Calculated properties

compound  space group  functional  remark  hole effective mass mh* harmonically averaged over directions [mₑ]
ScMgNO  #57  GGA-PBEsol  doubtful  0.482